Simulation summary

Within a learned potential, harmonic, on a structure that the potential relaxed and DFT didn't, TlBa₁₆Cu₃₁O₃₂ (C2/m, no. 12) (element: Tl) is found to have a lowest zone-center optical phonon frequency (MLIP, imaginary shown as negative) of -56 cm⁻¹, a MLIP highest zone-center phonon frequency without the non-analytical correction of 650 cm⁻¹, a most negative phonon frequency (MLIP, 0 if no imaginary modes) of -56 cm⁻¹ and a highest phonon frequency from a machine-learned interatomic potential of 663 cm⁻¹.
Within a learned potential, harmonic, on a structure that the potential relaxed and DFT didn't, Y₇FeAl₂₄O₄₈ (C2, no. 5) (element: Fe) is found to have a lowest zone-center optical phonon frequency (MLIP, imaginary shown as negative) of 82 cm⁻¹, a MLIP highest zone-center phonon frequency without the non-analytical correction of 950 cm⁻¹, a phonon ω_min over cell-doubling q (ML potential, < 0 if imaginary) of 64 cm⁻¹, a most negative phonon frequency (MLIP, 0 if no imaginary modes) of 0 cm⁻¹, a highest phonon frequency from a machine-learned interatomic potential of 950 cm⁻¹ and a MLIP-predicted mean phonon wavenumber of 462 cm⁻¹.
Within a learned potential, harmonic, on a structure that the potential relaxed and DFT didn't, CsPbBr₂Cl (Cmcm, no. 63) (element: Cl) is found to have a lowest zone-center optical phonon frequency (MLIP, imaginary shown as negative) of 27 cm⁻¹, a MLIP highest zone-center phonon frequency without the non-analytical correction of 224 cm⁻¹, a phonon ω_min over cell-doubling q (ML potential, < 0 if imaginary) of 18 cm⁻¹, a most negative phonon frequency (MLIP, 0 if no imaginary modes) of 0 cm⁻¹, a highest phonon frequency from a machine-learned interatomic potential of 224 cm⁻¹ and a MLIP-predicted mean phonon wavenumber of 80 cm⁻¹.
Sc₈SnSi₇O₂₈ (Cm, no. 8) was studied in a learned potential, harmonic, on a structure that the potential relaxed and DFT didn't, where its lowest zone-center optical phonon frequency (MLIP, imaginary shown as negative) equals -47 cm⁻¹, its MLIP highest zone-center phonon frequency without the non-analytical correction equals 1204 cm⁻¹, its phonon ω_min over cell-doubling q (ML potential, < 0 if imaginary) equals -49 cm⁻¹, its most negative phonon frequency (MLIP, 0 if no imaginary modes) equals -49 cm⁻¹ and its highest phonon frequency from a machine-learned interatomic potential equals 1242 cm⁻¹.